ordered SrZr₀.₇₅Ti₀.₂₅O₃ (P1̄, #2), at 300 kelvin by DFT (r2SCAN) -> lattice component of thermal conductivity (κl) 2.1 W m⁻¹ K⁻¹, isotopically pure lattice thermal conductivity 2.1 W m⁻¹ K⁻¹, lattice contribution to the thermal conductivity with 100 nm grains 2.0 W m⁻¹ K⁻¹, thermal diffusivity α (lattice only) 0.82 mm²/s, mode-heat-capacity-weighted average anharmonic linewidth as a percentage of frequency 5.7
tetragonal NbAs(001)/cubic RuSi(100) Schottky contact by r2SCAN+rVV10 with HSE06 band edges (remark: this method failed a lab check: a barrier's change between two metals on one substrate) -> p-type Schottky barrier height 0.23 eV
YRhAu₂ (I4/mmm, #139) by DFT (r2SCAN) -> electric field gradient (EFG) Vzz at gold nuclei 5.52 ×10²¹ V/m², EFG asymmetry (Au) 0.00
Cu₃GaAl₂Se₆ (C2, #5), holes by HSE06+SOC -> maximum power factor per unit relaxation time (PF/τ) for Seebeck magnitudes ≥ 100 μV/K at 300 K 8.8 ×10¹⁰ W/(m K² s)